Calculated properties

r2SCAN+rVV10 shifted to the HSE06 gap predicts that Ag2MnP2S6 [C2/c, No. 15] has a RI (λ = 589 nm, ⊥ ab plane) of 2.35, a refractive index along the a axis at 589 nm of 2.72 and a b-axis refractive index at 589 nm of 2.73. r2SCAN shifted to the HSE06 gap predicts that Na3Au(S2O3)2·2H2O [P21/c, No. 14] has a RI at 589 nm (almost normal to the bc plane) of 1.74, a b-axis refractive index at 589 nm of 1.81 and an index of refraction at 589 nm for light polarized 7° from the c-axis of 1.86. r2SCAN shifted to the HSE06 gap predicts that NaMg2(SeO3)2(OH) [Pnma, No. 62] has a refractive index along the a axis at 589 nm of 1.73, a b-axis refractive index at 589 nm of 1.77 and an index of refraction along c at a wavelength of 589 nm of 1.70. r2SCAN+rVV10 shifted to the HSE06 gap gives NaLiGeSe3 [Cmcm, No. 63] a refractive index along the a axis at 589 nm of 2.31, a b-axis refractive index at 589 nm of 2.75 and an index of refraction along c at a wavelength of 589 nm of 2.62. r2SCAN shifted to the HSE06 gap + SOC predicts that Bi4O5I2 [P21, No. 4] has a refractive index at 589 nm for light polarized at 23° to a of 2.62, an index of refraction at 589 nm for light polarized 33° from the c-axis of 2.70 and a b-axis refractive index at 589 nm of 2.72. r2SCAN+rVV10 shifted to the HSE06 gap gives TlAc2PaS6 [R3, No. 146] a refractive index for 589 nm light polarised normal to the c axis of 2.56 and an index of refraction along c at a wavelength of 589 nm of 2.52. r2SCAN shifted to the HSE06 gap gives Ba5Ti2N6 [P-1, No. 2] a n(589 nm) at 55° from the b axis of 2.68, a refractive index at 589 nm for light polarized at 33° to a of 2.69 and an index of refraction at 589 nm for light polarized 38° from the c-axis of 2.77. r2SCAN shifted to the HSE06 gap predicts that Li2AlRhO4 [C2/m, No. 12] has a RI at 589 nm (almost normal to the bc plane) of 1.96, a b-axis refractive index at 589 nm of 2.12 and an index of refraction at 589 nm for light polarized 7° from the c-axis of 2.18. r2SCAN shifted to the HSE06 gap predicts that EuLuSi4N7 [P63mc, No. 186] has a refractive index for 589 nm light polarised normal to the c axis of 2.18 and an index of refraction along c at a wavelength of 589 nm of 2.21. r2SCAN shifted to the HSE06 gap gives ScAlTeO6 [P-31c, No. 163] a refractive index for 589 nm light polarised normal to the c axis of 1.93 and an index of refraction along c at a wavelength of 589 nm of 1.89. r2SCAN+rVV10 shifted to the HSE06 gap gives CsTbBeSe3 [Cmcm, No. 63] a refractive index along the a axis at 589 nm of 2.43, a b-axis refractive index at 589 nm of 2.27 and an index of refraction along c at a wavelength of 589 nm of 2.41. r2SCAN+rVV10 shifted to the HSE06 gap gives C13H14CuN4O2S [P-1, No. 2] a n(589 nm) at 45° from the b axis of 1.68, a RI at 589 nm (almost normal to the bc plane) of 2.13 and an index of refraction at 589 nm for light polarized 43° from the c-axis of 2.61. r2SCAN shifted to the HSE06 gap gives Sr5Nb4O15 [P-3c1, No. 165] a refractive index for 589 nm light polarised normal to the c axis of 2.19 and an index of refraction along c at a wavelength of 589 nm of 2.07. r2SCAN+U shifted to the HSE06 gap predicts that KTiVF6 [C2/c, No. 15] has a principal refractive index at 589 nm (axis nearly normal to the ab plane) of 1.44, a b-axis refractive index at 589 nm of 1.47 and a refractive index at 589 nm for light polarized at 4° to a of 1.49. r2SCAN+U shifted to the HSE06 gap predicts that Na5FeO4 [Pbca, No. 61] has a refractive index along the a axis at 589 nm of 1.74, a b-axis refractive index at 589 nm of 1.72 and an index of refraction along c at a wavelength of 589 nm of 1.75. r2SCAN+rVV10 shifted to the HSE06 gap predicts that C11H15NO5 [P-1, No. 2] has a n(589 nm) at 18° from the b axis of 1.54, a refractive index at 589 nm for light polarized at 30° to a of 1.67 and an index of refraction at 589 nm for light polarized 29° from the c-axis of 1.82. r2SCAN+rVV10 shifted to the HSE06 gap predicts that TlNBr [P21/c, No. 14] has an index of refraction for 589 nm light polarized perpendicular to the bc-plane of 1.92, a b-axis refractive index at 589 nm of 2.05 and an index of refraction along c at a wavelength of 589 nm of 2.10. r2SCAN+rVV10 shifted to the HSE06 gap predicts that C11H10Cl4N2Pd [P-1, No. 2] has an index of refraction at 589 nm for light polarized 46° from the c-axis of 1.61, a n(589 nm) at 24° from the b axis of 2.03 and a refractive index at 589 nm for light polarized at 41° to a of 2.15. r2SCAN+rVV10 shifted to the HSE06 gap predicts that Na2CdPdCl6 [P1, No. 1] has a refractive index at 589 nm for light polarized at 58° to a of 1.79, a n(589 nm) at 30° from the b axis of 1.97 and a refractive index at 589 nm for light polarized at 42° to a of 2.02. r2SCAN+rVV10 shifted to the HSE06 gap gives Cs3Hg2Cl2F5 [I4/mmm, No. 139] a refractive index for 589 nm light polarised normal to the c axis of 1.72 and an index of refraction along c at a wavelength of 589 nm of 1.80. r2SCAN shifted to the HSE06 gap gives Cu2FeZr3S8 [R-3m, No. 166] a refractive index for 589 nm light polarised normal to the c axis of 3.27 and an index of refraction along c at a wavelength of 589 nm of 2.99. r2SCAN shifted to the HSE06 gap gives pseudowollastonite-type BaGeO3 a b-axis refractive index at 589 nm of 1.69, a refractive index along the a axis at 589 nm of 1.69 and a RI (λ = 589 nm, ⊥ ab plane) of 1.75. In the lab, BaGeO3 (hexagonal) shows a refractive index of 1.678 (at 589 nm, least principal value). r2SCAN+rVV10 shifted to the HSE06 gap predicts that KNpSn2Cl8 [P-1, No. 2] has a refractive index at 589 nm for light polarized at 26° to a of 1.86, a n(589 nm) at 48° from the b axis of 1.90 and an index of refraction at 589 nm for light polarized 39° from the c-axis of 1.92. r2SCAN+rVV10 shifted to the HSE06 gap gives Y3Ag4AlS8 [C2/m] a b-axis refractive index at 589 nm of 2.80, an index of refraction at 589 nm for light polarized 28° from the c-axis of 2.82 and a refractive index at 589 nm for light polarized at 11° to a of 2.92.